Cs2H8Mg3 [C2/m] was studied in r2SCAN, where its CBM effective mass equals 0.53 mₑ.
soddyite (U2SiO8·2H2O) was studied in r2SCAN, where its zz component of the Si electric-field-gradient tensor in its principal axis system equals 2.33 ×10²¹ V/m² and its EFG asymmetry parameter η at the Si site equals 0.98.